Computed values

trigonal Mg2Rh3Bi in P-3m1, no. 164 by DFT-r2SCAN => incompressibility 140 GPa
cubic CaYPd4 in F-43m, no. 216 by DFT-r2SCAN => incompressibility 118 GPa
tetragonal LaRuPtGe2 in P4/nmm, no. 129 by DFT-r2SCAN => incompressibility 141 GPa
tetragonal ScSbSe in P4/nmm, no. 129 by DFT-r2SCAN => incompressibility 60 GPa
orthorhombic Ca2TaN3 in Cmc2_1, no. 36 by DFT-r2SCAN => incompressibility 95 GPa
tetragonal TiTa4Nb4 in I4/mmm, no. 139 by DFT-r2SCAN => incompressibility 176 GPa
monoclinic Ni2InSeS2 in Cc, no. 9 by DFT-r2SCAN => incompressibility 64 GPa
MgMn6Sn6 in P6/mmm by DFT-r2SCAN => incompressibility 63 GPa
NbNiPd2 in Pmmn by DFT-r2SCAN => incompressibility 215 GPa
C16H12Cl2HgN4O2 in P-1 by r²SCAN+rVV10 => incompressibility 14 GPa
CuC10N4H4S4Cl2 in P-1 by r²SCAN+rVV10 => incompressibility 19 GPa
tetragonal YPdIn2 in I4mm, no. 107 by DFT-r2SCAN => incompressibility 90 GPa